Computed values

Q: What does r2SCAN give for orthorhombic Ba3MgO4(211) surface (No. 38) (remark: perhaps lowered by a distortion)?
A: The specific surface energy is 0.38 J m-2.